Calculated properties

crystal & case & method & remark & lower limit of log10 of the uptake rate on H-covered Ru over that on HfO2 (250 °C) & upper limit of log10 of the uptake rate on H-covered Ru over that on HfO2 (250 °C) \\
\hline
Ru(0001), with a full layer of H in fcc hollows versus amorphous HfO2 with 6.7 OH per nm² & initial uptake of MoO2Cl2 after the inhibitor (dimethylamino)trimethylsilane (100 Pa; a full layer wherever it stays), precursor pressure of 10 Pa & transition-state theory on r²SCAN+rVV10 (no better than guessing on published processes) & this method missed its lab check on sticking probabilities; first steps on ideal surfaces, not a film's selectivity; one patch of a glass that a learned potential made; the limits are for a further step that takes 1 s or no time; this approach missed its lab check on selectivity & -12.3 & -7.6 \\